Simulation summary

Mg$_2$Cd$_4$S$_3$Se$_3$ in P3m1 (-1% biaxial strain in the (0001) plane) was studied in r2SCAN0, where its theoretical E$_g$ (direct) equals 2.952 eV.

Within rVV10, Sn$_3$TeSe$_5$ in R3 (-1.5% biaxial strain in the (0001) plane) (remark: without LO-TO splitting) is found to have a maximum zone-center phonon frequency (no LO-TO splitting) of 218 1/cm.